Simulation summary

DD-PBE0 on HSE06 geometries run on wurtzite AlN in P63mc, Ru on Al's site, charge +2, spin 1/2, about Cs symmetry, nucleus: Ru with 4 N at 1.86 to 1.96 Å, part of the defect and with the most spin (remark: transition-metal guests' couplings missed their lab check; the orbital term is left out, and may be large) finished: ¹⁰¹Ru isotropic hyperfine constant = 58.5 MHz, ¹⁰¹Ru anisotropic hyperfine constant b (A∥ = a + 2b) = -29.8 MHz
DD-PBE0 on HSE06 geometries run on cubic diamond (C), Ru at a substitutional site (RuC), charge +1, spin 1/2, about D2d symmetry, nucleus: Ru with 12 C at 1.82 to 2.58 Å, part of the defect and with the most spin (remark: transition-metal guests' couplings missed their lab check; the orbital term is left out, and may be large) finished: ¹⁰¹Ru isotropic hyperfine constant = 34.3 MHz, ¹⁰¹Ru anisotropic hyperfine constant b (A∥ = a + 2b) = -33.4 MHz